Compound & Case & Functional & Remark & ¹⁷O C_Q [MHz] & EFG asymmetry parameter η \\
\hline
amorphous InGaZnO4 of low density (4.75 g/cm³) & O atom (bonded to 1 Ga and 2 Zn; 3.81 Å from the defect) at interstitial H (charge -1; as a hydroxyl; nearest metals Zn at 2.5 Å, In at 2.6 Å, Zn at 2.6 Å, In at 3.0 Å and Zn at 3.0 Å) & r2SCAN meta-GGA & such values missed their lab check; a learned potential made the glass; it may ionize in a larger cell; metals trap two of the electrons, and in HSE06 such forms are almost never as stable as charge +1 & 5.22 & 0.41 \\